{"formula": "Se on Si's site near the interface of pseudomorphic Si0.75Ge0.25 on Si(001)", "case": "2.0 Å into the Si from interface 1, Si coordination 4", "xc": "HISS", "remark": "one site in one model; the same calculation in HSE06 missed its lab check", "thermodynamic charge transition level ε(+2/+1) referenced to the Si0.75Ge0.25 valence band maximum [eV]": 0.50, "thermodynamic charge transition level ε(+1/0) referenced to the Si0.75Ge0.25 valence band maximum [eV]": 0.91}